compound & space group & system & theory & percentage ratio of third-order to harmonic forces under classical thermal sampling & 4ph percentage of the scattering rate of heat-carrying modes & tunnelling contribution as a percentage of thermal conductivity \\
\hline
CuMg$_2$GaSe$_4$ & I$\bar{4}$2m, #121 & at 300 K & DFT-r2SCAN & 21 & 17 & 2 \\
Pd$_{25}$Ge$_9$ & P$\bar{3}$, #147 & at 300 K & DFT-r2SCAN & 22 & 10 & 63 \\
AlSiP & P3m1, #156 & at 300 K & DFT-r2SCAN & 15 & 8 & 0.00 \\
RbY$_3$F$_{10}$ & Fm$\bar{3}$m, #225 & at 600 K & DFT-r2SCAN & 25 & 14 & 33 \\